With r2SCAN+rVV10, we obtain for amorphous (Si0.89Ge0.11)O2 (remark: a learned potential made the glass) a mean Born effective charge (BEC) on germanium atoms of 3.18 e, a mean Born effective charge (BEC) on oxygen atoms of -1.60 e and a mean Born effective charge (BEC) on silicon atoms of 3.21 e. Calculations on amorphous Si24.4Zr6.5Ca3.8Al3.4O44.6N17.3 with r2SCAN+rVV10 (remark: a learned potential made the glass) yield a mean Born effective charge (BEC) on aluminum atoms of 2.79 e, a mean Born effective charge (BEC) on calcium atoms of 2.45 e, a mean Born effective charge (BEC) on nitrogen atoms of -2.30 e, a mean Born effective charge (BEC) on oxygen atoms of -1.94 e, a mean Born effective charge (BEC) on silicon atoms of 3.26 e and a mean Born effective charge (BEC) on zirconium atoms of 4.44 e. With r2SCAN+rVV10, we obtain for amorphous IGO (In:Ga = 62:38) (remark: a learned potential made the glass) a mean Born effective charge (BEC) on gallium atoms of 2.95 e, a mean Born effective charge (BEC) on indium atoms of 3.28 e and a mean Born effective charge (BEC) on oxygen atoms of -2.09 e. With r2SCAN+rVV10, we obtain for amorphous Hf-Al-Zr-O (cation ratio Hf:Al:Zr = 71:19:10) (remark: a learned potential made the glass) a mean Born effective charge (BEC) on aluminum atoms of 3.00 e, a mean Born effective charge (BEC) on hafnium atoms of 4.92 e, a mean Born effective charge (BEC) on oxygen atoms of -2.40 e and a mean Born effective charge (BEC) on zirconium atoms of 4.99 e. With r2SCAN+rVV10, we obtain for amorphous Si26.1Mg17.4O30.5N26 (remark: a learned potential made the glass) a mean Born effective charge (BEC) on magnesium atoms of 2.06 e, a mean Born effective charge (BEC) on nitrogen atoms of -2.22 e, a mean Born effective charge (BEC) on oxygen atoms of -1.90 e and a mean Born effective charge (BEC) on silicon atoms of 3.07 e. Calculations on amorphous In-Si-Sn-W-O (cation ratio In:Si:Sn:W = 76:13:6:5) with r2SCAN+rVV10 (remark: a learned potential made the glass) yield a mean Born effective charge (BEC) on indium atoms of 3.28 e, a mean Born effective charge (BEC) on oxygen atoms of -2.08 e, a mean Born effective charge (BEC) on silicon atoms of 3.33 e, a mean Born effective charge (BEC) on tin atoms of 3.88 e and a mean Born effective charge (BEC) on tungsten atoms of 6.09 e. Calculations on amorphous Ta-Zr-O (cation ratio Ta:Zr = 82:18) with r2SCAN+rVV10 (remark: a learned potential made the glass) yield a mean Born effective charge (BEC) on oxygen atoms of -2.50 e, a mean Born effective charge (BEC) on tantalum atoms of 6.12 e and a mean Born effective charge (BEC) on zirconium atoms of 5.57 e. Calculations on amorphous La-Al-Zr-O (cation ratio La:Al:Zr = 74:20:6) with r2SCAN+rVV10 (remark: a learned potential made the glass) yield a mean Born effective charge (BEC) on aluminum atoms of 2.63 e, a mean Born effective charge (BEC) on lanthanum atoms of 4.06 e, a mean Born effective charge (BEC) on oxygen atoms of -2.49 e and a mean Born effective charge (BEC) on zirconium atoms of 4.80 e. With r2SCAN+rVV10, we obtain for amorphous Hf-Si-La-O (cation ratio Hf:Si:La = 52:32:16) (remark: a learned potential made the glass) a mean Born effective charge (BEC) on hafnium atoms of 4.73 e, a mean Born effective charge (BEC) on lanthanum atoms of 4.17 e, a mean Born effective charge (BEC) on oxygen atoms of -2.21 e and a mean Born effective charge (BEC) on silicon atoms of 3.43 e. Calculations on amorphous Zn-In-W-O (cation ratio Zn:In:W = 60:24:16) with r2SCAN+rVV10 (remark: a learned potential made the glass) yield a mean Born effective charge (BEC) on indium atoms of 3.35 e, a mean Born effective charge (BEC) on oxygen atoms of -2.15 e, a mean Born effective charge (BEC) on tungsten atoms of 5.95 e and a mean Born effective charge (BEC) on zinc atoms of 2.21 e. Calculations on amorphous Zr-La-Hf-Nb-O (cation ratio Zr:La:Hf:Nb = 38:29:19:14) with r2SCAN+rVV10 (remark: a learned potential made the glass) yield a mean Born effective charge (BEC) on hafnium atoms of 4.98 e, a mean Born effective charge (BEC) on lanthanum atoms of 4.32 e, a mean Born effective charge (BEC) on niobium atoms of 5.76 e, a mean Born effective charge (BEC) on oxygen atoms of -2.56 e and a mean Born effective charge (BEC) on zirconium atoms of 5.09 e. Calculations on amorphous IGTO (Sn:In:Ga = 69:22:9) with r2SCAN+rVV10 (remark: a learned potential made the glass) yield a mean Born effective charge (BEC) on gallium atoms of 3.08 e, a mean Born effective charge (BEC) on indium atoms of 3.36 e, a mean Born effective charge (BEC) on oxygen atoms of -2.10 e and a mean Born effective charge (BEC) on tin atoms of 4.11 e.